Calculated properties

tetragonal ScZr$_{4}$N$_{4}$ in #87 / r2SCAN / phonon-limited resistivity at 300 K along the most conductive direction (r2SCAN, with any spin-orbit correction): 26.44 uOhm cm
Y2AsBr2 in P-3m1 / r2SCAN / phonon-limited resistivity at 300 K along the most conductive direction (r2SCAN, with any spin-orbit correction): 23.60 uOhm cm
MoPd3 in Pmmn / r2SCAN / phonon-limited resistivity at 300 K along the most conductive direction (r2SCAN, with any spin-orbit correction): 7.81 uOhm cm
tetragonal Ho$_{2}$Cu$_{4}$GaSi$_{3}$ in #99 / r2SCAN / phonon-limited resistivity at 300 K along the most conductive direction (r2SCAN, with any spin-orbit correction): 10.79 uOhm cm / phonon-limited resistivity–density product at 300 K: 86.9 μΩ cm g/cm³
rhombohedral Y$_{4}$N$_{3}$ in #166 / r2SCAN / phonon-limited resistivity at 300 K along the most conductive direction (r2SCAN, with any spin-orbit correction): 21.46 uOhm cm
tetragonal TbB$_{2}$C$_{2}$ in #127 / r2SCAN / phonon-limited resistivity at 300 K along the most conductive direction (r2SCAN, with any spin-orbit correction): 16.19 uOhm cm
tetragonal Ti$_{8}$ON$_{4}$ in #115 / r2SCAN / phonon-limited resistivity at 300 K along the most conductive direction (r2SCAN, with any spin-orbit correction): 77.50 uOhm cm
Ca2ZnSi in Amm2, spin-orbit: if heavy / r2SCAN / phonon-limited resistivity at 300 K along the most conductive direction (r2SCAN, with any spin-orbit correction): 27.87 uOhm cm / maximum-to-minimum directional resistivity ratio from r2SCAN with any spin-orbit coupling correction: 1.89 / electrical resistivity due to phonon scattering at 77 K in the Ziman approximation, using r2SCAN with any correction for spin-orbit interaction: 5.24 uOhm cm / phonon-limited TCR at 300 K (r2SCAN, including any SOC correction): 0.364 % per K / Drude relaxation time at 300 K (r2SCAN, with any spin-orbit correction): 18.1 fs / unscreened free-carrier plasma energy (r2SCAN meta-GGA, any SOC correction included): 2.79 eV